Q: What does r2SCAN+rVV10 give for a short-circuited Mo(110)/Hf0.5Zr0.5O2(001)/Mo(110) capacitor with a polar Pca2_1 film (8 cation planes thick, ordered alloy, bcc Mo strained to fit the film, abrupt single-domain model, polarization counted from cubic fluorite, polarized from bottom to top, with one O vacancy between cation planes 4 and 5 from the bottom, on a site that is threefold in the bulk, one per 79 Å², neutral cell, planes counted from the interface that the polarization points away from) (remark: not checked against measurements)?
A: The out-of-plane polar cation–anion displacement in cation layer 2 is 0.26 Å, the out-of-plane polar cation–anion displacement in cation layer 3 is 0.28 Å, the out-of-plane polar cation–anion displacement in cation layer 4 is 0.28 Å, the out-of-plane polar cation–anion displacement in cation layer 5 is 0.29 Å, the out-of-plane polar cation–anion displacement in cation layer 6 is 0.30 Å and the out-of-plane polar cation–anion displacement in cation layer 7 is 0.29 Å.

Q: What does r2SCAN+rVV10 give for an orthorhombic (Pca2_1) Hf0.5Zr0.5O2(001) ferroelectric capacitor with Ti-terminated TiN(111) electrodes at zero bias (8 cation planes thick, ordered alloy, rock-salt TiN strained to fit the film, abrupt single-domain model, polarization counted from cubic fluorite, with 1/2 O added for each outermost cation at its top interface, polarized toward the top interface, planes counted from the interface that the polarization points away from) (remark: not checked against measurements)?
A: The out-of-plane polar cation–anion displacement in cation layer 2 is 0.26 Å, the out-of-plane polar cation–anion displacement in cation layer 3 is 0.27 Å, the out-of-plane polar cation–anion displacement in cation layer 4 is 0.27 Å, the out-of-plane polar cation–anion displacement in cation layer 5 is 0.27 Å, the out-of-plane polar cation–anion displacement in cation layer 6 is 0.27 Å and the out-of-plane polar cation–anion displacement in cation layer 7 is 0.26 Å.

Q: What does r2SCAN+rVV10 give for an orthorhombic (Pca2_1) ZrO2(001) ferroelectric capacitor with O-terminated RuO2(100) electrodes at zero bias (8 cation planes thick, rutile RuO2 strained to fit the film, abrupt single-domain model, polarization counted from cubic fluorite, polarity named as it started, planes counted from the interface that the polarization points away from) (remark: not checked against measurements; the film's middle turned into the tetragonal phase; an electrode reconstructed)?
A: The out-of-plane polar cation–anion displacement in cation layer 2 is -0.01 Å, the out-of-plane polar cation–anion displacement in cation layer 3 is 0.01 Å, the out-of-plane polar cation–anion displacement in cation layer 4 is 0.01 Å, the out-of-plane polar cation–anion displacement in cation layer 5 is 0.01 Å, the out-of-plane polar cation–anion displacement in cation layer 6 is 0.01 Å and the out-of-plane polar cation–anion displacement in cation layer 7 is 0.05 Å.

Q: What does r2SCAN+rVV10 give for a short-circuited Rh(110)/Hf0.5Zr0.5O2(001)/Rh(110) capacitor with a polar Pca2_1 film (8 cation planes thick, ordered alloy, fcc Rh strained to fit the film, abrupt single-domain model, polarization counted from cubic fluorite, polarized from bottom to top, with one O moved from the film's outermost layer into the electrode at the bottom interface, one per 79 Å², neutral cell, planes counted from the interface that the polarization points away from) (remark: not checked against measurements; the moved atom left the layer that it was put in)?
A: The out-of-plane polar cation–anion displacement in cation layer 2 is 0.31 Å, the out-of-plane polar cation–anion displacement in cation layer 3 is 0.32 Å, the out-of-plane polar cation–anion displacement in cation layer 4 is 0.32 Å, the out-of-plane polar cation–anion displacement in cation layer 5 is 0.32 Å, the out-of-plane polar cation–anion displacement in cation layer 6 is 0.33 Å and the out-of-plane polar cation–anion displacement in cation layer 7 is 0.35 Å.

Task: estimate the r2SCAN+rVV10 result for a shorted capacitor of wurtzite Al0.67Sc0.33N (0001) between Al(111) electrodes (8 cation planes thick, ordered alloy with zigzag chains of the rarer cation, fcc Al strained to fit the film, abrupt single-domain model, with 1/3 N removed and 1/3 O added for each outermost cation at its top interface, polarized away from the top interface, planes counted from the interface that the polarization points away from) (remark: not checked against measurements).
Answer: out-of-plane polar cation–anion displacement in cation layer 2 0.51 Å, out-of-plane polar cation–anion displacement in cation layer 3 0.51 Å, out-of-plane polar cation–anion displacement in cation layer 4 0.51 Å, out-of-plane polar cation–anion displacement in cation layer 5 0.51 Å, out-of-plane polar cation–anion displacement in cation layer 6 0.51 Å and out-of-plane polar cation–anion displacement in cation layer 7 0.50 Å

Q: What does r2SCAN+rVV10 give for a short-circuited W(110)/Hf0.5Zr0.5O2(001)/W(110) capacitor with a polar Pca2_1 film (8 cation planes thick, ordered alloy, bcc W strained to fit the film, abrupt single-domain model, polarization counted from cubic fluorite, with 1/2 N added for each outermost cation at its top interface, polarized toward the top interface, planes counted from the interface that the polarization points away from) (remark: not checked against measurements)?
A: The out-of-plane polar cation–anion displacement in cation layer 2 is 0.29 Å, the out-of-plane polar cation–anion displacement in cation layer 3 is 0.30 Å, the out-of-plane polar cation–anion displacement in cation layer 4 is 0.31 Å, the out-of-plane polar cation–anion displacement in cation layer 5 is 0.31 Å, the out-of-plane polar cation–anion displacement in cation layer 6 is 0.31 Å and the out-of-plane polar cation–anion displacement in cation layer 7 is 0.32 Å.

Q: What does r2SCAN+rVV10 give for ferroelectric orthorhombic (Pca2_1) ZrO2(001) sandwiched between short-circuited Ni-terminated NiSi2(001) electrodes (8 cation planes thick, fluorite-type NiSi2 strained to fit the film, abrupt single-domain model, polarization counted from cubic fluorite, planes counted from the interface that the polarization points away from) (remark: not checked against measurements; the electrode is strained by up to 5.8%)?
A: The out-of-plane polar cation–anion displacement in cation layer 2 is 0.31 Å, the out-of-plane polar cation–anion displacement in cation layer 3 is 0.32 Å, the out-of-plane polar cation–anion displacement in cation layer 4 is 0.32 Å, the out-of-plane polar cation–anion displacement in cation layer 5 is 0.32 Å, the out-of-plane polar cation–anion displacement in cation layer 6 is 0.33 Å and the out-of-plane polar cation–anion displacement in cation layer 7 is 0.36 Å.

Q: What does r2SCAN+rVV10 give for a shorted capacitor of polar (Pca21) ZrO2 (001) between Mo(110) electrodes (4 cation planes thick, bcc Mo strained to fit the film, abrupt single-domain model, polarization counted from cubic fluorite, polarity named as it started, planes counted from the interface that the polarization points away from) (remark: not checked against measurements; the film didn't stay uniform, so its phase and any polarization are only the starting ones)?
A: The out-of-plane polar cation–anion displacement in cation layer 2 is 0.24 Å and the out-of-plane polar cation–anion displacement in cation layer 3 is 0.23 Å.

Q: What does r2SCAN+rVV10 give for ferroelectric orthorhombic (Pca2_1) Hf0.5Zr0.5O2(001) sandwiched between short-circuited Si-terminated WSi2(001) electrodes (8 cation planes thick, ordered alloy, tetragonal WSi2 strained to fit the film, abrupt single-domain model, polarization counted from cubic fluorite, polarized from bottom to top, with one O moved from the film's outermost layer into the electrode at the bottom interface, one per 53 Å², neutral cell, planes counted from the interface that the polarization points away from) (remark: not checked against measurements)?
A: The out-of-plane polar cation–anion displacement in cation layer 2 is 0.33 Å, the out-of-plane polar cation–anion displacement in cation layer 3 is 0.34 Å, the out-of-plane polar cation–anion displacement in cation layer 4 is 0.34 Å, the out-of-plane polar cation–anion displacement in cation layer 5 is 0.34 Å, the out-of-plane polar cation–anion displacement in cation layer 6 is 0.35 Å and the out-of-plane polar cation–anion displacement in cation layer 7 is 0.36 Å.

Q: What does r2SCAN+rVV10 give for ferroelectric orthorhombic (Pca2_1) Hf0.5Zr0.5O2(001) sandwiched between short-circuited Co-terminated CoSi2(001) electrodes (8 cation planes thick, ordered alloy, fluorite-type CoSi2 strained to fit the film, abrupt single-domain model, polarization counted from cubic fluorite, polarized from bottom to top, with one O moved from the film's outermost layer into the electrode at the bottom interface, one per 53 Å², neutral cell, planes counted from the interface that the polarization points away from) (remark: not checked against measurements; the electrode is strained by up to 5.1%)?
A: The out-of-plane polar cation–anion displacement in cation layer 2 is 0.41 Å, the out-of-plane polar cation–anion displacement in cation layer 3 is 0.38 Å, the out-of-plane polar cation–anion displacement in cation layer 4 is 0.38 Å, the out-of-plane polar cation–anion displacement in cation layer 5 is 0.38 Å, the out-of-plane polar cation–anion displacement in cation layer 6 is 0.39 Å and the out-of-plane polar cation–anion displacement in cation layer 7 is 0.41 Å.